Computed values

r2SCAN meta-GGA predicts that the (112̄0) surface plane of trigonal iridium silicide (Ir₃Si₂) (No. 164) (film thickness 4.0 Å) has a ⟨d_NN⟩ of 2.389 angstrom, a film thickness (nucleus to nucleus) of 2.011 angstrom and a min. internuclear distance of 2.374 angstrom.